Simulation summary

Formula  Symmetry  Case  Theory  Remark  Calculated band gap [eV]  experiment
BiInSb2Se6  Cm, monoclinic  -  HSEsol  -  1.0  -
Au5Al  P-62m, hexagonal  -  DFT (PBEsol)  -  0.0  -
Be2Pb2PAs3  C2  -  r2SCAN+rVV10  doubtful: the gap is so narrow that the bands may be crossed or inverted  0.1  -
SrYCuSeTe2  Cmcm, orthorhombic  -  DFT (PBEsol)  -  0.5  -
Cu2AgAuGa4O8  C2/m, monoclinic  -  HSE06 hybrid DFT  -  2.1  -
SrPtZn  P4/nmm, tetragonal  (100)-oriented surface, t_film = 10.8 Å  GAM  -  0.0  -
BaPtGa3  -  (100) film, about 11 Å thick  HSE06 hybrid DFT  -  0.0  -
UFe2CSi  Cmcm, orthorhombic  (100)-oriented surface, t_film = 3.7 Å  r2SCAN meta-GGA  doubtful  0.0  -
ScHfIr2  Cmmm, orthorhombic  -  DFT (PBEsol)  -  0.0  -
Hf4C3N  P4/mmm, tetragonal  -  r2SCAN meta-GGA  -  0.0  -
Ti2AlN MAX phase  -  -  rMS-RPBEl  -  0.0  band gap 0 eV (MAX phase, a metal, no gap)
Hf2Sn  I4/mcm, tetragonal  -  DFT-LDA  -  0.0  -
LiScIrSb  F-43m  (110) surface, 4.5 Å film  r2SCAN+D3(BJ)-ATM  -  0.0  -
Nb3WC4  R-3m, rhombohedral  (11-20)-oriented surface, t_film = 6.3 Å  HSE06 hybrid DFT  -  0.0  -
FeNiTe  P-3m1, trigonal  -  HSEsol  -  0.0  -
MgIn2Po4  I-42m, tetragonal  (101)-oriented surface, t_film = 5.7 Å  HISS  -  1.6  -
Zr4NiCu  P4/mcc, tetragonal  (101)-oriented surface, t_film = 6.0 Å  HISS+SOC  -  0.0  -
TaPd2Zn  P4/mmm, tetragonal  -  HSE06 hybrid DFT  -  0.0  -
Sc5AgS8  F-43m, cubic  -  SCAN0  -  3.4  -
InGaPAs  Pmm2, orthorhombic  -  LAK  -  1.2  -
lithium aluminate  R3m, rhombohedral  -  HSE06 hybrid DFT  -  3.8  -
CuAlSeTe  Cc, monoclinic  -  DFT-LDA  -  0.9  -
SrCa2O3  P-3m1  -  HSE06 hybrid DFT  -  5.0  -
Hf4Ti2SiGe3  Amm2, orthorhombic  -  HISS  -  0.0  -